DFT results

When Ag$_{2}$AsF$_{8}$ (#12) (in the Ag$_{2}$SbF$_{8}$ lattice) is calculated with r²SCAN+D3(BJ), the near-Fermi-level density of states (DOS, window half-width ≈ 0.4 eV) is 0.261 states/eV per atom.